{"compound": "CaPtSn", "space_group": "P2₁3", "method": "DFT-r2SCAN", "density [g/cm³]": 7.460, "mean distance to the nearest neighbour [Å]": 2.738, "lattice constant a [Å]": 6.805, "mean distance from the Ca site to its 4 nearest neighbours [Å]": 3.070}
{"compound": "Ge₆STe₅", "space_group": "C2/m", "method": "DFT-PBEsol", "density [g/cm³]": 6.267, "mean distance to the nearest neighbour [Å]": 2.851, "lattice constant a [Å]": 21.28, "lattice constant b [Å]": 4.110, "lattice constant c [Å]": 7.107, "β of the conventional cell [°]": 109.4}
{"compound": "SrCo₆As₂", "space_group": "P4/mmm", "method": "DFT-PBEsol", "density [g/cm³]": 7.653, "mean distance to the nearest neighbour [Å]": 2.425, "lattice constant a [Å]": 3.720, "lattice constant c [Å]": 9.265, "mean distance from the Sr site to its 8 nearest neighbours [Å]": 3.150}
{"compound": "Lu₂ScO₂", "space_group": "I4/mmm", "method": "DFT-r2SCAN", "density [g/cm³]": 6.512, "mean distance to the nearest neighbour [Å]": 2.477, "lattice constant a [Å]": 3.733, "lattice constant c [Å]": 15.62, "mean distance from the Sc site to its 20 nearest neighbours [Å]": 4.021}
{"compound": "Zn₂SSe", "space_group": "P3m1", "method": "DFT-PBEsol", "density [g/cm³]": 4.824, "mean distance to the nearest neighbour [Å]": 2.352, "lattice constant a [Å]": 3.881, "lattice constant c [Å]": 6.380, "mean distance from the Zn site to its 4 nearest neighbours [Å]": 2.383}
{"compound": "Ca5TaSb3O15", "space_group": "P3m1", "method": "DFT-r2SCAN", "density [g/cm³]": 5.369, "mean distance to the nearest neighbour [Å]": 2.019, "lattice constant a [Å]": 5.578, "lattice constant c [Å]": 11.32, "mean distance from the Ca site to its first shell of neighbours [Å]": 2.518}
{"compound": "Ga₃B₃As₄P₂", "space_group": "P3m1", "method": "DFT-r2SCAN", "density [g/cm³]": 4.818, "mean distance to the nearest neighbour [Å]": 2.137, "lattice constant a [Å]": 3.641, "lattice constant c [Å]": 18.11, "mean distance from the P site to its 4 nearest neighbours [Å]": 2.166}
{"compound": "CoNi3", "space_group": "I4/mmm", "method": "DFT-r2SCAN", "density [g/cm³]": 9.220, "mean distance to the nearest neighbour [Å]": 2.450, "lattice constant a [Å]": 3.465, "lattice constant c [Å]": 14.11, "mean distance from the Co site to its 12 nearest neighbours [Å]": 2.465}